Calculated properties

| Crystal | Symmetry | Method | Calculated excess of the least direct gap over the band gap by DD-RSH-CAM [eV] |
|---|---|---|---|
| Br6InSc | R3, #146 | DD-RSH-CAM with spin-orbit coupling | 0.00 |